Computed values

At the r2SCAN+rVV10 level, HfCp(NMe2)3 adsorbed on amorphous SiO2 with 2.1 OSiMe3 and 2.1 OH per nm² (coverage 0.69 per nm², intact) (remark: one small patch, and a learned potential made the glass; the surface is metastable, as it has a lower form) shows a deformation energy of the substrate of 0.06 eV, a deformation energy of the adsorbate of 0.04 eV, an E_int between the deformed adsorbate and surface of -0.90 eV and a nonlocal dispersion component of E_ads of -0.62 eV.